| formula | case | theory | remark | log10 of the net rate per site in s⁻¹ at 150 °C, ignoring competing reactions | log10 of the net rate per site in s⁻¹ at 250 °C, ignoring competing reactions | log10 of the net rate per site in s⁻¹ at 350 °C, ignoring competing reactions |
|---|---|---|---|---|---|---|
| clean TiN(100) surface | reaction Ru(tmm)(CO)3 → Ru(tmm)(CO)2* + CO* (Ru(tmm)(CO)3 = tricarbonyl(trimethylenemethane)ruthenium) at a full inhibitor layer of 1-hexyne (bound by BuCCH → C6H9* + ½ H2; 5.6 per nm²), less one molecule per cell,, 1.78 nm² periodic slab, gas held at 10 Pa | transition-state theory on rev-vdW-DF2//r²SCAN+rVV10 | not checked against measurements; a higher saddle may lie on the way; no saddle was found; the product can fall back, so it assumes a further step that takes 1 s; the products lie above the transition state; with estimated vibrations | -16.4 | -15.9 | -15.5 |